{"formula": "PtF6 adsorbed on Si-terminated PtSi(011) (axes b < a < c) precovered with 5.7 I per nm²", "case": "1.58 nm² cell", "xc": "rev-vdW-DF2", "remark": "the surface itself rearranges; includes a transfer of charge that depends on the cell, and is probably overstated; an adsorbed state may be short-lived; only a state on top of the layer, and a chemisorbed one may have been missed", "maximum Pt-F bond length within the adsorbate [Å]": 1.97}